a collision-limit estimate on PBE0-D3(BJ) run on the gas-phase reaction In(NMe2)(OH)2 → In(NMe2)(OH) + OH (remark: not checked against measurements) finished: common logarithm of an upper bound on the high-pressure-limit rate constant in s⁻¹ at 200 °C = -18.2, common logarithm of an upper bound on the high-pressure-limit rate constant in s⁻¹ at 300 °C = -11.8, common logarithm of an upper bound on the high-pressure-limit rate constant in s⁻¹ at 400 °C = -7.3
a collision-limit estimate on ωB97M(2)//PBE0-D3(BJ) run on the gas-phase reaction Mo(NEt2)6 → Mo(NEt2)5 + NEt2 (remark: not checked against measurements; a species has a lower, rearranged form) finished: common logarithm of an upper bound on the high-pressure-limit rate constant in s⁻¹ at 200 °C = 6.1, common logarithm of an upper bound on the high-pressure-limit rate constant in s⁻¹ at 300 °C = 8.9, common logarithm of an upper bound on the high-pressure-limit rate constant in s⁻¹ at 400 °C = 10.9
a collision-limit estimate on CCSD(T)//PBE0-D3(BJ) run on gas-phase reaction AlCl2(OSiH3) → AlCl2 + OSiH3 (remark: not checked against measurements) finished: common logarithm of an upper bound on the high-pressure-limit rate constant in s⁻¹ at 200 °C = -43.8, common logarithm of an upper bound on the high-pressure-limit rate constant in s⁻¹ at 300 °C = -33.0, common logarithm of an upper bound on the high-pressure-limit rate constant in s⁻¹ at 400 °C = -25.3
a collision-limit estimate on ωB97M-V//PBE0-D3(BJ) run on gas-phase reaction MgCp(OiPr) → MgCp + OiPr (remark: not checked against measurements) finished: common logarithm of an upper bound on the high-pressure-limit rate constant in s⁻¹ at 200 °C = -27.1, common logarithm of an upper bound on the high-pressure-limit rate constant in s⁻¹ at 300 °C = -19.2, common logarithm of an upper bound on the high-pressure-limit rate constant in s⁻¹ at 400 °C = -13.7
a collision-limit estimate on ωB97M(2)//PBE0-D3(BJ) run on gas-phase reaction Sc(iBu)Cl2 → ScCl2 + iBu (remark: not checked against measurements) finished: common logarithm of an upper bound on the high-pressure-limit rate constant in s⁻¹ at 200 °C = -12.5, common logarithm of an upper bound on the high-pressure-limit rate constant in s⁻¹ at 300 °C = -6.9, common logarithm of an upper bound on the high-pressure-limit rate constant in s⁻¹ at 400 °C = -2.9
a collision-limit estimate on PBE0-D3(BJ) run on the gas-phase reaction TeH(OtBu) → TeH + OtBu (remark: not checked against measurements; spin-orbit coupling is treated only roughly) finished: common logarithm of an upper bound on the high-pressure-limit rate constant in s⁻¹ at 200 °C = -4.0, common logarithm of an upper bound on the high-pressure-limit rate constant in s⁻¹ at 300 °C = -0.2, common logarithm of an upper bound on the high-pressure-limit rate constant in s⁻¹ at 400 °C = 2.4
a collision-limit estimate on r2SCAN-D4//PBE0-D3(BJ) run on gas-phase reaction Mg(thd)2 → Mg(thd) + thd, thd: 2,2,6,6-tetramethyl-3,5-heptanedionato (remark: not checked against measurements) finished: common logarithm of an upper bound on the high-pressure-limit rate constant in s⁻¹ at 200 °C = -35.4, common logarithm of an upper bound on the high-pressure-limit rate constant in s⁻¹ at 300 °C = -25.3, common logarithm of an upper bound on the high-pressure-limit rate constant in s⁻¹ at 400 °C = -18.2
a collision-limit estimate on ωB97M(2)//PBE0-D3(BJ) run on gas-phase reaction TiEt → Ti + Et (remark: not checked against measurements; a ground state's spin is unsure) finished: common logarithm of an upper bound on the high-pressure-limit rate constant in s⁻¹ at 200 °C = -3.1, common logarithm of an upper bound on the high-pressure-limit rate constant in s⁻¹ at 300 °C = 0.3, common logarithm of an upper bound on the high-pressure-limit rate constant in s⁻¹ at 400 °C = 2.7
a collision-limit estimate on ωB97M(2)//PBE0-D3(BJ) run on gas-phase reaction SiMe(NH2)3 → SiMe(NH2)2 + NH2 (remark: not checked against measurements) finished: common logarithm of an upper bound on the high-pressure-limit rate constant in s⁻¹ at 200 °C = -32.8, common logarithm of an upper bound on the high-pressure-limit rate constant in s⁻¹ at 300 °C = -23.7, common logarithm of an upper bound on the high-pressure-limit rate constant in s⁻¹ at 400 °C = -17.4
a collision-limit estimate on ωB97M-V//PBE0-D3(BJ) run on the gas-phase reaction BCl2(NHiPr) → BCl2 + NHiPr (remark: not checked against measurements) finished: common logarithm of an upper bound on the high-pressure-limit rate constant in s⁻¹ at 200 °C = -41.4, common logarithm of an upper bound on the high-pressure-limit rate constant in s⁻¹ at 300 °C = -30.6, common logarithm of an upper bound on the high-pressure-limit rate constant in s⁻¹ at 400 °C = -23.1
a collision-limit estimate on ωB97M-V//PBE0-D3(BJ) run on gas-phase reaction GaCl → Ga + Cl (remark: not checked against measurements) finished: common logarithm of an upper bound on the high-pressure-limit rate constant in s⁻¹ at 200 °C = -36.1, common logarithm of an upper bound on the high-pressure-limit rate constant in s⁻¹ at 300 °C = -27.2, common logarithm of an upper bound on the high-pressure-limit rate constant in s⁻¹ at 400 °C = -20.9
a collision-limit estimate on ωB97M(2)//PBE0-D3(BJ) run on gas-phase reaction MoO(OEt)4 → MoO(OEt)3 + OEt (remark: not checked against measurements) finished: common logarithm of an upper bound on the high-pressure-limit rate constant in s⁻¹ at 200 °C = -10.2, common logarithm of an upper bound on the high-pressure-limit rate constant in s⁻¹ at 300 °C = -4.7, common logarithm of an upper bound on the high-pressure-limit rate constant in s⁻¹ at 400 °C = -0.8
a collision-limit estimate on ωB97M(2)//PBE0-D3(BJ) run on gas-phase reaction ZnFCl → ZnF + Cl (remark: not checked against measurements) finished: common logarithm of an upper bound on the high-pressure-limit rate constant in s⁻¹ at 200 °C = -30.3, common logarithm of an upper bound on the high-pressure-limit rate constant in s⁻¹ at 300 °C = -22.1, common logarithm of an upper bound on the high-pressure-limit rate constant in s⁻¹ at 400 °C = -16.4
a collision-limit estimate on ωB97M(2)//PBE0-D3(BJ) run on gas-phase reaction WF4Cl2 → WF3Cl2 + F (remark: not checked against measurements) finished: common logarithm of an upper bound on the high-pressure-limit rate constant in s⁻¹ at 200 °C = -28.0, common logarithm of an upper bound on the high-pressure-limit rate constant in s⁻¹ at 300 °C = -19.9, common logarithm of an upper bound on the high-pressure-limit rate constant in s⁻¹ at 400 °C = -14.2
a collision-limit estimate on CCSD(T)//PBE0-D3(BJ) run on gas-phase reaction FeCp(SiH3)(CO)2 → Fe(SiH3)(CO)2 + Cp (remark: not checked against measurements; a ground state's spin is unsure; a large T1 diagnostic) finished: common logarithm of an upper bound on the high-pressure-limit rate constant in s⁻¹ at 200 °C = -31.2, common logarithm of an upper bound on the high-pressure-limit rate constant in s⁻¹ at 300 °C = -22.0, common logarithm of an upper bound on the high-pressure-limit rate constant in s⁻¹ at 400 °C = -15.6
a collision-limit estimate on CCSD(T)//PBE0-D3(BJ) run on gas-phase reaction Ga(NH2) → Ga + NH2 (remark: not checked against measurements) finished: common logarithm of an upper bound on the high-pressure-limit rate constant in s⁻¹ at 200 °C = -23.6, common logarithm of an upper bound on the high-pressure-limit rate constant in s⁻¹ at 300 °C = -16.7, common logarithm of an upper bound on the high-pressure-limit rate constant in s⁻¹ at 400 °C = -11.9